| Compound | Space group | Case | Functional | Remark | Electron affinity [eV] |
|---|---|---|---|---|---|
| BiSbSe3 | Pmn2_1 | sheet, 3-layer slab | HSEsol | doubtful | 4.1 |